Calculated properties

Crystal & Symmetry & System & Theory & Remark & Density of states within about 0.4 eV of the Fermi energy [states/eV per atom] \\
\hline
hexagonal Zr₂Ta₃Ir & P6₃/mmc, No. 194 & neutral antisite Ta on the Ir sublattice, 36-atom cell & DFT-PBEsol & doubtful: the average over energy may be far from the value at the Fermi level itself, and can even change the other way & 0.800 \\
rhombohedral Pd₃Ni₃AgAu₂In₆ & R3, No. 146 & - & DFT (LDA) & - & 0.483 \\
tetragonal Ti₂RhSi₂ & P4/mbm, No. 127 & neutral antisite Si on the Rh sublattice, 30-atom cell & MS-PBEl & - & 0.604 \\
tetragonal BaMg₂Ag₄ & I4/mmm, No. 139 & substitutional Sn impurity at the Mg site, 1 in 8 & SG4 & - & 0.394 \\